[r2SCAN] B1 zirconium monocarbide: isotropic Young's modulus = 412 GPa, elastic stiffness coefficient c11 = 472 GPa, elastic stiffness coefficient c33 = 472 GPa; vs expt.: Young's modulus = 400 GPa (B1), C11 = 472 GPa (rock salt, single crystal)